Calculations on a surface Ga atom (bonded to 3 O, and to N of the adsorbate; 0.1 Å above the adsorbate-free surface's top heavy atom) beside reacted SiH(NMe2)3 (split into C4H12N2Si (on Ga and O), H (on Ga) and C2H6N (on Ga)) on bare β-Ga2O3(010) (coverage 0.73 per nm²) with PBEsol ΔSCF on r²SCAN+rVV10 geometries (remark: its lab check passed, but had no case like this; the surface is metastable, as it has a lower form; other products may be lower) yield a gallium 2p3/2 core-electron binding energy shift (ΔCEBE) from the same level in the substrate of -0.29 eV.
Calculations on a surface Ga atom (bonded to 3 N, and to F of the adsorbate; 0.1 Å below the adsorbate-free surface's top heavy atom; Ga-N 1.89 to 1.99 Å, Ga-adsorbate F 1.92 Å) beside intact adsorbed WF6 on clean (10-10) surface of GaN (1.01 nm⁻² coverage) with r²SCAN ΔSCF on r²SCAN+rVV10 geometries (remark: its lab check passed, but had no case like this; partly dissociated, with a bond stretched by over 18%) yield a gallium 2p3/2 core-electron binding energy shift (ΔCEBE) from the same level in the substrate of 1.21 eV, an initial-state contribution to the Ga 2p3/2 core-level shift relative to the substrate peak of 0.87 eV and a final-state relaxation term in BE(Ga 2p3/2) − BE(substrate Ga 2p3/2) of 0.34 eV.